HgYCsF₆ (No. 149), uniaxial strain ∥ [0001]: +2%, transverse dimensions constant
functional: r2SCAN
remark: without LO-TO splitting
top optical phonon: 443 cm⁻¹